Simulation summary

| Crystal | Space group | Case | Method | Remark | Energy of formation [eV] |
|---|---|---|---|---|---|
| Cd1 Ge2 Li2 Sn1 | No. 160 | neutral Cd vacancy, 24-atom supercell, referenced to the pure elements | DFT (PBEsol) | - | 1.6 |
| Al1 I2 Pd4 Ru1 | No. 139 | neutral Ru vacancy, 32-atom supercell, referenced to the pure elements | PBE+D3(BJ) | - | 0.7 |
| Al1 Au4 Ga7 | No. 38 | neutral antisite Ga on the Au sublattice (next to 8 Ga), 24-atom supercell, referenced to the pure elements | DFT (PBEsol) | - | 0.8 |
| O4 Si1 Sn1 | No. 7 | neutral O vacancy (site 2 of 4), 24-atom supercell, referenced to the pure elements | r2SCAN meta-GGA | - | 3.6 |
| pyrite-type PdAs$_{2}$ | - | neutral Pd self-interstitial, 24-atom simulation cell, As-rich chemical potentials | r2SCAN meta-GGA | doubtful: it includes the strain energy of another functional's geometry | 3.0 |
| Ba2 O6 Ta1 Ti1 | No. 123 | neutral O vacancy (next to 2 Ta), 30-atom supercell, referenced to the pure elements | MACE-MPA-0 (machine-learned potential) | - | 6.7 |
| Se1 Zn1 | - | neutral Se vacancy, 32-atom simulation cell, Se-rich chemical potentials | MACE-MPA-0 (machine-learned potential) | - | 3.6 |
| Al6 Nb1 Ta1 | No. 12 | neutral antisite Nb on the Al sublattice (next to 8 Al, 1 Nb and 3 Ta), 24-atom supercell, referenced to the pure elements | DFT-LDA | doubtful: it includes the strain energy of another functional's geometry | 1.6 |
| Ba1 O6 Sr1 Ti2 | No. 8 | neutral O self-interstitial, 30-atom supercell, referenced to the pure elements | DFT (PBE) | doubtful: it includes the strain energy of another functional's geometry | 2.2 |
| C1 N1 Nb1 V1 | No. 156 | neutral Nb vacancy, (0001) biaxial strain ε = -1.5%, 36-atom cell, relative to the pure elements | DFT (PBEsol) | - | 3.4 |
| cubic SrTiO$_{3}$ | No. 221 | neutral O vacancy, 35-atom supercell, referenced to the pure elements | MACE-MPA-0+D3(BJ) (machine-learned potential) | - | 5.0 |
| C4 Nb1 Si3 | No. 156 | neutral antisite Si on the Nb sublattice, 32-atom supercell, referenced to the pure elements | SevenNet-l3i5 (machine-learned potential) | - | -0.8 |
| WMoSe3Te | P3m1 | neutral Se vacancy (site 3 of 3), 24-atom cell, from the pure elements | DFT-LDA | doubtful: it includes the strain energy of another functional's geometry | 3.6 |
| Ag3 Cu3 Sn2 | No. 6 | neutral antisite Sn on the Ag sublattice (site 1 of 3), 32-atom supercell, referenced to the pure elements | DFT (PBE) | doubtful: it includes the strain energy of another functional's geometry | 1.2 |
| H2 K1 Rb1 | No. 166 | neutral H self-interstitial, 28-atom supercell, referenced to the pure elements | r²SCAN+D3(BJ) | doubtful: it includes the strain energy of another functional's geometry | 1.2 |
| fergusonite YNbO$_{4}$ | - | neutral Y vacancy, 24-atom supercell, referenced to the pure elements | MACE-MPA-0+D3(BJ) (machine-learned potential) | - | 14.7 |